{"formula": "ReAgF6", "sg": "No. 148", "xc": "DFT-r2SCAN", "elastic modulus c15 [GPa]": 4.5}
{"formula": "HgS2O6F2", "sg": "No. 147", "xc": "r2SCAN+rVV10", "computed minimum direct band gap with spin-orbit coupling [eV]": 4.10}